DFT results

Compound  Case  Method  Remark  log10 of the monomeric fraction of all formula units in equilibrium at 100 °C  log10 of the monomeric fraction of all formula units in equilibrium at 200 °C  log10 of the monomeric fraction of all formula units in equilibrium at 300 °C  log10 of the monomeric fraction of all formula units in equilibrium at 400 °C
gaseous MoCl4  N2 bath gas at 100 Pa, reactant at 10 Pa  CCSD(T)//PBE0-D3(BJ)  not checked against measurements; a ground state's spin is unsure  0.0  0.0  0.0  0.0
gaseous TiCl4  N2 bath gas at 100 Pa, reactant at 10 Pa  CCSD(T)//PBE0-D3(BJ)  not checked against measurements  0.0  0.0  0.0  0.0
gaseous MoO2Br2  N2 bath gas at 100 Pa, reactant at 10 Pa  PBE0-D3(BJ)  not checked against measurements  0.0  0.0  0.0  0.0
gaseous ZrBr4  N2 bath gas at 100 Pa, reactant at 10 Pa  ωB97M-V//PBE0-D3(BJ)  not checked against measurements  0.0  0.0  0.0  0.0
gaseous WCl5  N2 bath gas at 100 Pa, reactant at 10 Pa  ωB97M-V//PBE0-D3(BJ)  not checked against measurements; spin-orbit coupling is treated only roughly; a ground state's spin is unsure  0.0  0.0  0.0  0.0
gaseous AlI3  N2 bath gas at 100 Pa, reactant at 10 Pa  CCSD(T)//PBE0-D3(BJ)  not checked against measurements  -0.7  0.0  0.0  0.0
gaseous MoCl5  N2 bath gas at 100 Pa, reactant at 10 Pa  ωB97M-V//PBE0-D3(BJ)  not checked against measurements; a ground state's spin is unsure  0.0  0.0  0.0  0.0
gaseous NbCl5  N2 bath gas at 100 Pa, reactant at 10 Pa  CCSD(T)//PBE0-D3(BJ)  not checked against measurements  0.0  0.0  0.0  0.0
gaseous NiCl2  N2 bath gas at 100 Pa, reactant at 10 Pa  ωB97M-V//PBE0-D3(BJ)  not checked against measurements; spin-contaminated; a ground state's spin is unsure  -3.5  -1.6  -0.4  0.0
gaseous AlCl3  N2 bath gas at 100 Pa, reactant at 10 Pa  ωB97M(2)//PBE0-D3(BJ)  not checked against measurements  -2.7  -0.8  0.0  0.0
gaseous ZrCl4  N2 bath gas at 100 Pa, reactant at 10 Pa  ωB97M-V//PBE0-D3(BJ)  not checked against measurements  0.0  0.0  0.0  0.0
gaseous TiBr4  10 Pa in 100 Pa of N2  ωB97M(2)//PBE0-D3(BJ)  not checked against measurements  0.0  0.0  0.0  0.0
gaseous Co(CO)4  N2 bath gas at 100 Pa, reactant at 10 Pa  ωB97M(2)//PBE0-D3(BJ)  not checked against measurements; far from the other functionals  -9.5  -5.9  -3.5  -1.8
gaseous BH3  N2 bath gas at 100 Pa, reactant at 10 Pa  CCSD(T)//PBE0-D3(BJ)  not checked against measurements  -5.8  -3.4  -1.8  -0.7
gaseous RuF5  N2 bath gas at 100 Pa, reactant at 10 Pa  r²SCAN-D4//PBE0-D3(BJ)  not checked against measurements; a ground state's spin is unsure  -6.3  -3.3  -1.4  -0.2
gaseous NbBr5  N2 bath gas at 100 Pa, reactant at 10 Pa  ωB97M(2)//PBE0-D3(BJ)  not checked against measurements  0.0  0.0  0.0  0.0